Calculated properties

Cu$_3$VSe$_4$(110)/Si(100) junction, lattice match 3
functional: r²SCAN+rVV10
work of separation per unit area: 1.09 J/m²
closest atomic contact across the interface: 2.21 Å
dipole-induced potential shift at the interface: -0.838 eV

Mg(0001) on GaSe(0001) (P6$_3$/mmc)
functional: r²SCAN+rVV10 with HSE06 band edges
remark: this method failed a lab check: a barrier's change between two metals on one substrate
φ$_{Bn}$: 0.322 eV
φ$_{Bp}$: 1.47 eV

Cu(110) on BiInO$_3$(010)
functional: r²SCAN+rVV10 with HSE06 band edges
remark: this method failed a lab check: a barrier's change between two metals on one substrate
φ$_{Bn}$: 1.58 eV
φ$_{Bp}$: 2.26 eV

P63/mmc Sr(0001) on C2/m CuAl(001)
functional: r²SCAN+rVV10
work of separation per unit area: 2.17 J/m²
closest atomic contact across the interface: 2.93 Å
contact potential difference (CPD): -1.51 eV

Pnma Co2Si(100) on P21/m PbTi3O7(100), fit 3
functional: r²SCAN+rVV10
remark: this method failed a lab check: work of separation
work of separation per unit area: 1.36 J/m²

film of ZnSe(110) on Mg$_3$NF$_3$(100)
functional: r²SCAN+rVV10 with HSE06 band edges
valence band lineup (ZnSe measured from Mg$_3$NF$_3$): 1.50 eV
conduction band lineup (ZnSe measured from Mg$_3$NF$_3$): -1.64 eV

Zn$_2$SnO$_4$(001) [spinel (100)]/ZnIn$_2$Te$_4$(100) junction
functional: r²SCAN+rVV10
work of separation per unit area: 0.354 J/m²
closest atomic contact across the interface: 1.99 Å
dipole-induced potential shift at the interface: -0.377 eV

MoSeTe/HfS$_2$ vdW heterojunction
functional: r²SCAN+rVV10
remark: unreliable, as it has next to no gap
interlayer adhesion energy: 15.9 meV/Å²
interfacial distance: 3.62 Å
interface dipole (ID): -0.194 eV

R-3m Sb2Te2Se(0001) on F-43m CdS(111)A
functional: r²SCAN+rVV10
work of separation per unit area: 0.373 J/m²
closest atomic contact across the interface: 3.19 Å
dipole-induced potential shift at the interface: -0.436 eV

CaI$_2$(0001)/CsICl$_2$(12$\bar{3}$2) junction
functional: r²SCAN+rVV10
work of separation per unit area: 0.132 J/m²
closest atomic contact across the interface: 3.03 Å
dipole-induced potential shift at the interface: 0.234 eV

Mo0.25W0.75Te2 on MoSTe
functional: HSE06 with r²SCAN's spin-orbit shift
theoretical band gap E$_g$ of MoSTe: 1.49 eV
theoretical band gap E$_g$ of Mo$_{0.25}$W$_{0.75}$Te$_2$: 1.22 eV

PtSn$_2$(110)/cubic GaN(110) junction
functional: r²SCAN+rVV10
closest atomic contact across the interface: 2.31 Å
dipole-induced potential shift at the interface: 0.324 eV

ScB$_2$(0001) on SrN$_2$O$_6$(111)
functional: r²SCAN+rVV10 with HSE06 band edges
remark: this method failed a lab check: a barrier's change between two metals on one substrate
φ$_{Bn}$: 1.29 eV
φ$_{Bp}$: 4.49 eV

Pm-3m SrZrO3(100) on Fm-3m RbF(100)
functional: r²SCAN+rVV10
work of separation per unit area: 1.41 J/m²
closest atomic contact across the interface: 2.28 Å
dipole-induced potential shift at the interface: 2.33 eV

Al(100)/PdAs$_2$(100) junction
functional: r²SCAN+rVV10
work of separation per unit area: 1.79 J/m²
closest atomic contact across the interface: 2.38 Å
contact potential difference (CPD): -0.712 eV

La3Ir on amorphous SiO2
functional: r2SCAN
remark: a learned potential made the glass
effective metal work function: 2.94 eV
work function of the metal surface exposed by separating the interface: 2.58 eV

Fm-3m NiSi2(110) on Fm-3m BaO(100)
functional: r²SCAN+rVV10
remark: this method failed a lab check: work of separation
work of separation per unit area: 0.533 J/m²

YbSi$_2$(10$\bar{1}$1)/TaN(10$\bar{1}$0) (P$\bar{6}$2m) junction
functional: r²SCAN+rVV10
work of separation per unit area: 3.42 J/m²
closest atomic contact across the interface: 2.28 Å

Sn(100)/NiAs(10$\bar{1}$0) junction, lattice match 2
functional: r²SCAN+rVV10
work of separation per unit area: 1.32 J/m²
closest atomic contact across the interface: 2.63 Å
contact potential difference (CPD): -1.12 eV

Mg(10$\bar{1}$0)/NbAs(101) junction, lattice match 3
functional: r²SCAN+rVV10
work of separation per unit area: 1.85 J/m²
closest atomic contact across the interface: 2.54 Å
contact potential difference (CPD): -0.740 eV

PtSi on a Si(110) substrate, with segregated In
functional: r²SCAN with HSE06 band edges
remark: this method failed a lab check: a barrier's change on adding atoms
φ$_{Bn}$: 0.654 eV
φ$_{Bp}$: 0.465 eV

interface of AlAs$_{1-x}$Sb$_x$ (x = 0.3125) with GaAs$_{1-x}$Sb$_x$ (x = 0.125) on a (001) AlAs$_{0.875}$Sb$_{0.125}$ substrate
functional: HSE06 + spin-orbit coupling
conduction band lineup (GaAs$_{0.875}$Sb$_{0.125}$ measured from AlAs$_{0.6875}$Sb$_{0.3125}$): -0.271 eV
valence band lineup (AlAs$_{0.6875}$Sb$_{0.3125}$ measured from GaAs$_{0.875}$Sb$_{0.125}$): -0.218 eV
theoretical band gap E$_g$ of AlAs$_{0.6875}$Sb$_{0.3125}$: 1.45 eV
theoretical band gap E$_g$ of GaAs$_{0.875}$Sb$_{0.125}$: 0.956 eV

interface of GaAs$_{1-x}$Sb$_x$ (x = 0.75) with In$_{0.875}$Al$_{0.125}$As$_{0.125}$P$_{0.875}$ on a (001) InP substrate
functional: HSE06 + spin-orbit coupling
conduction band lineup (In$_{0.875}$Al$_{0.125}$As$_{0.125}$P$_{0.875}$ measured from GaAs$_{0.25}$Sb$_{0.75}$): -0.205 eV
valence band lineup (GaAs$_{0.25}$Sb$_{0.75}$ measured from In$_{0.875}$Al$_{0.125}$As$_{0.125}$P$_{0.875}$): 1.03 eV
theoretical band gap E$_g$ of GaAs$_{0.25}$Sb$_{0.75}$: 0.634 eV
theoretical band gap E$_g$ of In$_{0.875}$Al$_{0.125}$As$_{0.125}$P$_{0.875}$: 1.46 eV

film of SiC(110) (F$\bar{4}$3m) on tetragonal GeO$_2$(110)
functional: r²SCAN+rVV10 with HSE06 band edges
valence band lineup (SiC measured from GeO$_2$): 1.95 eV
conduction band lineup (SiC measured from GeO$_2$): 0.426 eV